Computed values

Within r²SCAN, diffusion of interstitial Fe in bixbyite In₂O₃ [Ia3̄, No. 206] (path: the lowest for long-range travel, charge +2) (remark: a rival form or path lies close; the supercell may bias an open shell's anisotropy; it may have changed its form; not checked against measurements) is found to have an E_m at +2% biaxial (001) in-plane strain, most favourable orientation of 0.636 eV.